DFT results

When the reaction O-H* + SiMe3(OEt) → O-SiMe3* + EtOH (first ligand exchange) on non-crystalline SiO2 with 4.1 surface OH per nm² (1.45 nm² cell) is calculated with r²SCAN+rVV10 (remark: one patch of a glass that a learned potential made), the bond distance of the new Si-O bond in the product state is 1.68 Å.
We ran r²SCAN+rVV10 on the etch step (*Si)Si(OH)3 + H2O2(g) → *Si(OH) + Si(OH)4(g) (H2O2 breaking the last Si-Si back bond; once the site has reacted with 2 H2O) on Si(111) with a monolayer of H (one on each outermost Si atom) (1.15 nm² cell) (remark: may include the relief of strain in an etched pit) and found that its product Si-O bond length (new bond) is 1.67 Å.